| compound | space group | case | theory | result | measured |
|---|---|---|---|---|---|
| Zn₂HgS₂Te | P3m1 | - | DFT-PBEsol | ρ_calc 6.081 g/cm^3; mean nearest-neighbour distance 2.431 Å; lattice parameter a 4.019 Å; c lattice constant 10.21 Å; avg. NN distance at the Zn site (4 neighbors) 2.427 Å | - |
| ScCuOTe | Pmm2 | - | DFT-PBEsol | lattice parameter a 3.858 Å; lattice parameter b 4.070 Å; c lattice constant 4.508 Å; ρ_calc 5.914 g/cm^3; mean nearest-neighbour distance 2.180 Å; smallest first-neighbour distance of tellurium 2.526 Å | - |
| 4H hexagonal Ag | - | initially P63/mmc | EAM (force field) | K0 104 GPa | Ag (fcc, Fm-3m): bulk modulus = 100.7 GPa |
| Ti₅C₂N₃ | I4/mmm | - | MACE-MPA-0 (machine-learned potential) | K0 266 GPa | - |